{"formula": "aqueous oxidation of the Si-H bond of SiH2(CH3)-H (a cluster model of hydrogen-rich SiC or SiCO) by HO2⁻", "case": "3 extra explicit H2O, [etchant] = 1 M, multistep oxidation pathway", "xc": "DLPNO-CCSD(T)/CBS//B3LYP-D4 plus ωB97M-V/SMD solvation", "remark": "this method missed its lab check", "Gibbs free energy of the reactant complex relative to the separated reactants at 25 °C [kJ/mol]": 18.8, "relative Gibbs energy of TS1 (Si-O formation, 25 °C, separated reactants taken as zero) [kJ/mol]": 41.9, "Gibbs free energy change for forming the intermediate adduct from the separated reactants at 25 °C [kJ/mol]": 33.6, "free energy of the second transition state (H–O bond forming, Si–H and O–O bonds breaking, hydrogen transfer) with respect to the isolated reactants at 25 °C [kJ/mol]": 74.6, "G(product complex) − G(separated reactants) at 25 °C [kJ/mol]": -438.2}
{"formula": "CpCo(CO)₂ adsorbed on clean Al(111)", "case": "associative (non-dissociative) adsorption at 0.91 nm⁻²", "xc": "rev-vdW-DF2", "remark": "partly dissociated, with a bond stretched by over 18%", "min. d(Co–Al), adsorbate Co to surface Al [Å]": 2.43}
{"formula": "amorphous Ga-Zn-O with Ga:Zn = 5:1", "case": "Ga atom (bonded to 4 O; 3.41 Å from the defect) at an O vacancy holding two H (charge +2; as one H on metal and a hydroxyl; the missing O was bonded to 2 Ga and 1 Zn; nearest metals Ga at 1.8 Å, Ga at 2.1 Å, Zn at 2.5 Å, Ga at 2.9 Å and Ga at 3.1 Å)", "xc": "HSE06 on r2SCAN geometries", "remark": "such values missed their lab check; a learned potential made the glass; the sign means little, as η is near 1", "gallium-71 quadrupolar coupling C_Q [MHz]": -24.0}
{"formula": "F_O in amorphous In-Ga-Zn-O (In:Ga:Zn = 1:1:2)", "case": "oxygen position formerly bound to one gallium (1.83 Å) and three zinc atoms (1.95, 1.97, 2.05 Å)", "xc": "HSE06 (relaxed in HSE06)", "remark": "a learned potential made the glass; not checked against measurements; one site in one model", "Fermi level, counted upwards from the conduction band minimum, at which the ion takes two electrons and parts into a neutral O vacancy and a distant ion (charge +1) [eV]": 0.29}